Computed values

[r2SCAN+rVV10] CuPd5Te8 (space group F-43m) (remark: metallic, and in good metals electrons carry most of the heat): bulk/shear modulus ratio = 4.77, speed of longitudinal sound waves = 3.65 km/s, transverse sound velocity = 1.48 km/s, mean sound speed = 1.67 km/s, Debye temperature = 171 K, glass limit of κ_lat = 0.43 W m-1 K-1
[r2SCAN shifted to the HSE06 gap] monoclinic TlSbB2O6 (space group Cc, #9): refractive index (589 nm, 18° from c) = 1.85, RI at 589 nm (vibration direction 53° from a) = 1.91, refractive index at 589 nm for light polarized along b = 1.91
[r²SCAN] V2MoRu3 (space group P4/mmm): 450 nm reflectance = 63 %, 550 nm reflectance = 63 %, 633 nm reflectance = 64 %, 650 nm reflectance = 64 %
[r²SCAN] rhombohedral intermetallic Sc4Ni2Pd (space group R-3m, #166): resistivity–mean free path product along the worst axis = 13.6 ×10⁻¹⁶ Ω m², spin polarisation of the current = 10 %